Task: estimate the r²SCAN+U and PBEsol+U result for MgCo2F6 (R3) (remark: signs depend on the cell's orientation).
Answer: piezoelectric coefficient e11 0.00 C/m², piezoelectric coefficient e14 0.09 C/m², piezoelectric coefficient e15 0.06 C/m², piezoelectric coefficient e22 0.06 C/m², piezoelectric coefficient e31 0.02 C/m² and piezoelectric coefficient e33 -0.02 C/m²

Q: What does r2SCAN give for monoclinic LiAlAs2O7 (C2, no. 5) (remark: signs depend on the cell's orientation)?
A: The piezoelectric coefficient e34 is 1.23 C/m² and the piezoelectric coefficient e36 is -0.68 C/m².

Task: estimate the r2SCAN result for orthorhombic Ga5P3Se2S (Pmm2, no. 25) (remark: signs depend on the cell's orientation).
Answer: piezoelectric coefficient e15 0.22 C/m², piezoelectric coefficient e24 0.19 C/m², piezoelectric coefficient e31 0.14 C/m², piezoelectric coefficient e32 0.02 C/m² and piezoelectric coefficient e33 0.04 C/m²

Q: What does r²SCAN+rVV10 and r²SCAN give for monoclinic CdSbP (C2, no. 5) (remark: signs depend on the cell's orientation)?
A: The piezoelectric coefficient e34 is 0.01 C/m² and the piezoelectric coefficient e36 is -0.13 C/m².

Task: estimate the r2SCAN result for orthorhombic BaGa4O7 (Pmn21, no. 31) (remark: signs depend on the cell's orientation).
Answer: piezoelectric coefficient e15 0.27 C/m², piezoelectric coefficient e24 0.49 C/m², piezoelectric coefficient e31 0.39 C/m², piezoelectric coefficient e32 0.23 C/m² and piezoelectric coefficient e33 2.09 C/m²

Task: estimate the r2SCAN result for NbCoSn (F-43m) (remark: signs depend on the cell's orientation).
Answer: piezoelectric coefficient e14 -1.55 C/m²

Q: What does r²SCAN+rVV10 and r²SCAN give for orthorhombic Sr2MgBiSb (Cmc21, no. 36) (remark: signs depend on the cell's orientation)?
A: The piezoelectric coefficient e15 is -0.01 C/m², the piezoelectric coefficient e24 is -0.24 C/m², the piezoelectric coefficient e31 is 0.09 C/m², the piezoelectric coefficient e32 is -0.42 C/m² and the piezoelectric coefficient e33 is 0.46 C/m².

Q: What does r2SCAN give for rhombohedral Mg2ScNbO6 (R3, no. 146) (remark: signs depend on the cell's orientation)?
A: The piezoelectric coefficient e11 is -0.10 C/m², the piezoelectric coefficient e14 is 0.19 C/m², the piezoelectric coefficient e15 is 1.05 C/m², the piezoelectric coefficient e22 is 0.47 C/m², the piezoelectric coefficient e31 is -0.08 C/m² and the piezoelectric coefficient e33 is 0.45 C/m².

Q: What does r2SCAN give for tetragonal Cu4ZrSe4 (I-42m, no. 121) (remark: signs depend on the cell's orientation)?
A: The piezoelectric coefficient e14 is -0.01 C/m² and the piezoelectric coefficient e36 is -0.10 C/m².

Q: What does r²SCAN+rVV10 and PBEsol+U give for triclinic MnGa2Te3S (P1, no. 1) (remark: signs depend on the cell's orientation)?
A: The piezoelectric coefficient e21 is 0.06 C/m², the piezoelectric coefficient e22 is -0.04 C/m², the piezoelectric coefficient e23 is 0.03 C/m², the piezoelectric coefficient e24 is -0.01 C/m², the piezoelectric coefficient e25 is 0.01 C/m² and the piezoelectric coefficient e26 is -0.01 C/m².

Q: What does r2SCAN give for Cu2MgSiSe3S (Cm) (remark: signs depend on the cell's orientation)?
A: The piezoelectric coefficient e11 is -0.02 C/m², the piezoelectric coefficient e12 is 0.01 C/m², the piezoelectric coefficient e13 is 0.01 C/m², the piezoelectric coefficient e15 is -0.08 C/m², the piezoelectric coefficient e24 is 0.15 C/m² and the piezoelectric coefficient e26 is 0.02 C/m².

Task: estimate the r2SCAN result for monoclinic MgAl6O10 (Cm, no. 8) (remark: signs depend on the cell's orientation).
Answer: piezoelectric coefficient e31 -0.02 C/m², piezoelectric coefficient e32 -0.02 C/m², piezoelectric coefficient e33 -0.08 C/m² and piezoelectric coefficient e35 -0.02 C/m²

Task: estimate the r²SCAN+U and HSE06 result for hexagonal indium manganite (P63cm, no. 185) (remark: signs depend on the cell's orientation).
Answer: piezoelectric coefficient e15 0.14 C/m², piezoelectric coefficient e31 0.14 C/m² and piezoelectric coefficient e33 -0.56 C/m²

Task: estimate the r2SCAN result for cubic Zn8TeSe7 (F-43m, no. 216) (remark: signs depend on the cell's orientation).
Answer: piezoelectric coefficient e14 0.02 C/m²

Task: estimate the r2SCAN result for monoclinic YScO2(O2) (Cm, no. 8) (remark: signs depend on the cell's orientation).
Answer: piezoelectric coefficient e31 0.25 C/m², piezoelectric coefficient e32 -0.15 C/m², piezoelectric coefficient e33 0.03 C/m² and piezoelectric coefficient e35 -0.02 C/m²

Q: What does r²SCAN+rVV10 and r²SCAN give for triclinic Ba2Se3S (P1, no. 1) (remark: signs depend on the cell's orientation)?
A: The piezoelectric coefficient e11 is -0.01 C/m², the piezoelectric coefficient e12 is -0.03 C/m², the piezoelectric coefficient e13 is -0.01 C/m², the piezoelectric coefficient e14 is 0.03 C/m², the piezoelectric coefficient e15 is -0.10 C/m² and the piezoelectric coefficient e16 is 0.04 C/m².

Task: estimate the r2SCAN result for monoclinic BaTa2N4 (Cc, no. 9) (remark: signs depend on the cell's orientation).
Answer: piezoelectric coefficient e31 -0.14 C/m², piezoelectric coefficient e32 -0.29 C/m², piezoelectric coefficient e33 -0.95 C/m² and piezoelectric coefficient e35 -0.11 C/m²

Task: estimate the PBEsol+U result for Ag3FeF8 (P1) (remark: signs depend on the cell's orientation).
Answer: piezoelectric coefficient e21 0.02 C/m², piezoelectric coefficient e22 -0.11 C/m², piezoelectric coefficient e23 0.01 C/m², piezoelectric coefficient e24 -0.06 C/m², piezoelectric coefficient e25 0.05 C/m² and piezoelectric coefficient e26 -0.02 C/m²

Q: What does r²SCAN+U and HSE06 give for orthorhombic Y2CrVO8 (F222, no. 22) (remark: signs depend on the cell's orientation)?
A: The piezoelectric coefficient e14 is -0.58 C/m², the piezoelectric coefficient e25 is 0.01 C/m² and the piezoelectric coefficient e36 is -0.06 C/m².

Task: estimate the r²SCAN+U and HSE06 result for monoclinic CaFe2Si4O12 (C2, no. 5) (remark: signs depend on the cell's orientation).
Answer: piezoelectric coefficient e14 0.39 C/m², piezoelectric coefficient e16 -0.53 C/m², piezoelectric coefficient e21 -0.31 C/m², piezoelectric coefficient e22 -0.22 C/m², piezoelectric coefficient e23 -0.06 C/m² and piezoelectric coefficient e25 0.23 C/m²

Q: What does r²SCAN+rVV10 and r²SCAN give for triclinic ZnIn2Te2Se2 (P1, no. 1) (remark: signs depend on the cell's orientation)?
A: The piezoelectric coefficient e31 is -0.03 C/m², the piezoelectric coefficient e32 is 0.03 C/m², the piezoelectric coefficient e33 is 0.00 C/m², the piezoelectric coefficient e34 is 0.00 C/m², the piezoelectric coefficient e35 is -0.04 C/m² and the piezoelectric coefficient e36 is 0.19 C/m².

Q: What does r²SCAN+rVV10 and r²SCAN give for hexagonal K4Au6S5 (P-62c, no. 190) (remark: signs depend on the cell's orientation)?
A: The piezoelectric coefficient e11 is -0.07 C/m².

Task: estimate the r2SCAN result for CuAu-ordered GaAlAs2 (P-4m2, no. 115) (remark: signs depend on the cell's orientation).
Answer: piezoelectric coefficient e15 0.15 C/m² and piezoelectric coefficient e31 0.14 C/m²

Q: What does r²SCAN and PBEsol+U give for monoclinic Cu4FeGe2S7 (C2, no. 5) (remark: signs depend on the cell's orientation)?
A: The piezoelectric coefficient e14 is -0.04 C/m², the piezoelectric coefficient e16 is 0.04 C/m², the piezoelectric coefficient e21 is 0.02 C/m², the piezoelectric coefficient e22 is 0.03 C/m², the piezoelectric coefficient e23 is 0.06 C/m² and the piezoelectric coefficient e25 is 0.01 C/m².